Computed values

compound & system & functional & remark & common logarithm of the net per-site reaction rate in s⁻¹ at 150 °C, competition from other reactions ignored & common logarithm of the net per-site reaction rate in s⁻¹ at 250 °C, competition from other reactions ignored & common logarithm of the net per-site reaction rate in s⁻¹ at 350 °C, competition from other reactions ignored \\
\hline
amorphous HfO$_2$ with 6.7 OH/nm² & reaction O-H* + HfCpCl3 → O-HfCl3* + CpH (HfCpCl3 = trichloro(cyclopentadienyl)hafnium) at a full inhibitor layer of butanethiol (bound by BuSH + OH* → C4H9S* + H2O; 3.3 per nm²), less one molecule per cell,, 1.19 nm² slab cell, gas phase at 10 Pa & transition-state theory on ωB97M-V//r2SCAN+rVV10 & not checked against measurements; one patch of a glass that a learned potential made; with estimated vibrations & -8.3 & -4.3 & -2.5 \\
methylated amorphous SiO2 (a model of SiOCH), with 2.8 Si-CH3 and 1.4 OH per nm² & reaction O-[C3H9Si]* + Cu(dmap)2 → O-Cu(dmap)* + [C3H9Si]dmap (Cu(dmap)2 = bis(1-dimethylamino-2-propoxo)copper) at a full inhibitor layer of (dimethylamino)trimethylsilane (bound by SiMe3(NMe2) + H* → SiC3H9* + C2H7N; 0.7 per nm²), 1.45 nm² cell, gas at 10 Pa & transition-state theory on HSE06-D3(BJ)//r2SCAN+rVV10 & not checked against measurements; one patch of a glass that a learned potential made; the slab may have a lower form; with estimated vibrations & -10.8 & -9.3 & -8.2 \\